HF-induced scission of the Si–O linkage of Si(OH)2F-OH in the aqueous phase, associative attack at 1 molar etchant, with 3 more water molecules included explicitly by r2SCAN-D4/SMD//B3LYP-D4 (remark: this method missed its lab check) => free energy of the pre-reaction complex with respect to the isolated reactants at 25 °C 7.4 kJ/mol, Gibbs energy change at 25 °C on going from the separated reactants to transition state 1 (Si-F formation accompanied by 2 H transfers) 32.2 kJ/mol, relative free energy ΔG of the adduct IM1 at 25 °C (separated reactants taken as zero) 15.7 kJ/mol, Gibbs free energy of the second intermediate (adduct) relative to the separated reactants at 25 °C 10.7 kJ/mol, relative Gibbs energy of TS3 (Si-O scission, 25 °C, separated reactants = 0) 18.9 kJ/mol, Gibbs free energy change from the separated reactants to the product complex at 25 °C -5.3 kJ/mol
aqueous cleavage of the Si-O bond of Si(CH2SiH3)(OH)2-OSiH3 (a cluster model of a low-k film or a silane's monolayer) by F⁻, associative attack at 1 molar etchant, with 3 more water molecules included explicitly by r2SCAN-D4/SMD//B3LYP-D4 (remark: this method missed its lab check) => free energy of the pre-reaction complex with respect to the isolated reactants at 25 °C 9.7 kJ/mol, ΔG_TS1 relative to the sum of the isolated reactants (Si–F bond making, T = 25 °C) 38.2 kJ/mol, free energy of the adduct intermediate relative to the isolated reactants at 25 °C 34.7 kJ/mol, free energy of the second transition state (Si–O bond breaking) relative to the isolated reactants at 25 °C 57.9 kJ/mol, Gibbs free energy change from the separated reactants to the product complex at 25 °C 20.3 kJ/mol